Simulation summary

We ran PET-OMAD-S (machine-learned potential) on Cd3HgSSe3 (Pm, monoclinic) and found that its E_f is -0.48 eV/atom.
We ran r²SCAN on MgZn3TeSe3 (Cm, monoclinic) (remark: doubtful: it includes the strain energy of another functional's geometry) and found that its E_f is -0.88 eV/atom.
We ran r²SCAN on Gd6TaO12 (R-3, rhombohedral) (remark: doubtful: it includes the strain energy of another functional's geometry) and found that its E_f is -3.61 eV/atom.
When CsAu2As (Cmcm, orthorhombic) is calculated with LDA, the E_f is -0.27 eV/atom.